Computed values

crystal; space group; case; theory; remark; result
NiSi (nickel monosilicide); Pmmn; -; MS2; -; "DOS within ~0.2 eV of EF 0.261 states/eV per atom; mean Fermi velocity ⟨vF⟩ 5.966 10⁵ m/s"
Mo2As2O; R-3m; +3% uniaxial strain along [0001], other dimensions held; DFT (r2SCAN); -; "DOS within ~0.2 eV of EF 0.751 states/eV per atom; strain-induced change in total energy 9.140 meV atom⁻¹"
Ta5Al2C3; R-3m; +2% biaxial strain in the (0001) plane; BLYP; -; DOS within ~0.2 eV of EF 0.288 states/eV per atom
Li2AgSn; Fm-3m; -; DFT (r2SCAN); -; "DOS within ~0.2 eV of EF 0.279 states/eV per atom; mean Fermi velocity ⟨vF⟩ 10.94 10⁵ m/s; VRH shear modulus G 17.56 GPa; VRH Young's modulus 46.43 GPa; elastic tensor component C11 47.64 GPa; elastic tensor component C12 41.48 GPa"
Ru3VO6; R3; -; DFT (LDA); doubtful; DOS within ~0.2 eV of EF 0.644 states/eV per atom
CrMnSb2; P-3m1; -; DFT-PBE; -; "DOS within ~0.2 eV of EF 0.575 states/eV per atom; mean Fermi velocity ⟨vF⟩ 4.449 10⁵ m/s; electron spin polarization in an energy window around EF 10.43 %; maximum spin magnetic moment on a single atom 2.971 μ_B"
CrTi2VC4; C2/m; +1.6% biaxial strain in the (100) plane; DFT-PBEsol; -; "DOS within ~0.2 eV of EF 0.497 states/eV per atom; strain-induced change in total energy 8.639 meV atom⁻¹; direction-averaged in-plane stress σip (positive for tension) 9.232 GPa"
Hf2CSi; R-3m; at 2 GPa; DFT-PBE; -; DOS within ~0.2 eV of EF 0.351 states/eV per atom